Simulation summary

At the PBEsol level, tetragonal ZrTaNbRu$_{3}$ (P4mm, No. 99) shows a bulk resistivity × MFP, basal plane of 10.28 10⁻¹⁶ Ω m², a c-axis resistivity–mean free path product of 7.907 10⁻¹⁶ Ω m², a Hill-averaged Poisson ratio of 0.356, a polycrystalline longitudinal sound velocity of 5.255 km/s, a polycrystalline transverse sound velocity of 2.482 km/s and a Debye temperature Θ$_{D}$ from the average sound velocity of 330.2 K. At the r²SCAN level, tetragonal TaNiCu$_{2}$ (P4/mmm, No. 123) shows a bulk resistivity × MFP, basal plane of 7.792 10⁻¹⁶ Ω m² and a c-axis resistivity–mean free path product of 16.10 10⁻¹⁶ Ω m². At the PBEsol level, Ca2Pt3Sn (R-3m) shows a bulk resistivity × MFP, basal plane of 18.96 10⁻¹⁶ Ω m², a c-axis resistivity–mean free path product of 7.738 10⁻¹⁶ Ω m², a Hill-averaged Poisson ratio of 0.315, a polycrystalline longitudinal sound velocity of 4.176 km/s, a polycrystalline transverse sound velocity of 2.170 km/s and a Debye temperature Θ$_{D}$ from the average sound velocity of 268.5 K. At the PBEsol level, tetragonal SrZn$_{2}$PtGe (I4mm, No. 107) shows a bulk resistivity × MFP, basal plane of 16.62 10⁻¹⁶ Ω m², a c-axis resistivity–mean free path product of 13.25 10⁻¹⁶ Ω m², a Hill-averaged Poisson ratio of 0.334, a polycrystalline longitudinal sound velocity of 3.843 km/s, a polycrystalline transverse sound velocity of 1.921 km/s and a Debye temperature Θ$_{D}$ from the average sound velocity of 238.6 K.